Within harmonic transition-state theory on rev-vdW-DF2, the reaction Ir(C2H4)2(acac)* → Ir(C2H4)(acac)* + C2H4* on Ir(111) precovered with 7.4 O per nm² (1.61 nm² cell, acac: acetylacetonate) (remark: this method missed its lab check on clean surfaces' barriers; may be too fast, as any rise to the separated fragments isn't counted) is found to have a log10 of the forward rate constant in s⁻¹ (200 °C) of 4.6, a log10 of the forward rate constant in s⁻¹ (300 °C) of 6.5 and a log10 of the forward rate constant in s⁻¹ (400 °C) of 7.9.
Within rev-vdW-DF2, a 6-atom Co cluster on the bare α-MoO3(010) surface (lowest form found, unreacted with the surface) (remark: the same calculation in r2SCAN+rVV10 missed its lab check; an atom lies within the surface; may include a change of the surface itself; includes the cost of raising sunken adatoms to the surface) is found to have a binding energy per atom against isolated adatoms (positive if bound) of -0.56 eV and an energy to detach one atom as an isolated adatom of -1.16 eV.
Within harmonic transition-state theory on RPBE//rev-vdW-DF2, the reaction Mo(PhMe)2* → Mo(PhMe)* + PhMe* on Mo(110) precovered with 9.1 O per nm² (1.75 nm² cell) (remark: includes a transfer of charge that depends on the cell, and is probably overstated; the barrier may be too high, as the path starts above the reactants' lowest state; the path may rise further; only an estimate, as no saddle converged; may be too fast, as any rise to the separated fragments isn't counted) is found to have a log10 of the forward rate constant in s⁻¹ (200 °C) of -19.8, a log10 of the forward rate constant in s⁻¹ (300 °C) of -14.3 and a log10 of the forward rate constant in s⁻¹ (400 °C) of -10.4.
A C atom (in C7H5CoO2; bonded to H, 2 C and Co; one of 5 alike) of reacted CoCp(CO)2 (turned into C7H7CoNO2 (with NH2 from the slab, on Hf)) on aminated monoclinic HfO2(001) with 3.8 × 10¹⁴ cm⁻² bridging NH2 and 3.8 × 10¹⁴ cm⁻² bridging OH (coverage 0.95 per nm²) was studied in r2SCAN+rVV10 (remark: the surface is metastable, as it has a lower form; other products may be lower), where its bond length C-H equals 1.08 Å, its shortest bond length C-C equals 1.41 Å, its longest bond length C-C equals 1.43 Å, its bond length C-Co equals 2.10 Å and its height above the adsorbate-free surface's top heavy atom equals 4.2 Å.